DFT results

Task: estimate the r²SCAN result for M'-gadolinium tantalate (-1% biaxial strain in the (001) plane).
Answer: softest optical mode frequency at q = 0 (negative if unstable) 109.5 cm-1

Q: What does GGA-PBEsol give for Mg2RuZn (Imm2)?
A: The softest optical mode frequency at q = 0 (negative if unstable) is 94.88 cm-1, the electron-phonon coupling constant λ is 0.373 and the electron MFP at 300 K is 6.873 nm.

Task: estimate the GAM result for GeAs (I4mm).
Answer: softest optical mode frequency at q = 0 (negative if unstable) 112.2 cm-1

Task: estimate the HISS result for TaPt (Pmma).
Answer: softest optical mode frequency at q = 0 (negative if unstable) 38.50 cm-1

Task: estimate the HSE result for tungsten dioxide (Fm3̄m, cubic).
Answer: softest optical mode frequency at q = 0 (negative if unstable) -449.5 cm-1

Q: What does MACE-MPA-0 (machine-learned potential) give for Pb₄SSeTe₂ (R3m, rhombohedral)?
A: The softest optical mode frequency at q = 0 (negative if unstable) is 21.13 cm-1.

Task: estimate the MACE-MPA-0 (machine-learned potential) result for NbZn6Sn (P4/mmm).
Answer: softest optical mode frequency at q = 0 (negative if unstable) 35.90 cm-1

Task: estimate the GGA-PBEsol result for PdCu4Sb (F-43m) (at 8 GPa).
Answer: softest optical mode frequency at q = 0 (negative if unstable) 44.69 cm-1